Computed values

r²SCAN predicts that Co3Si5 in R-3m has a B0 of 212 GPa.
r2SCAN+rVV10 predicts that triclinic In5Al3Te12 in P1 has a B0 of 26 GPa.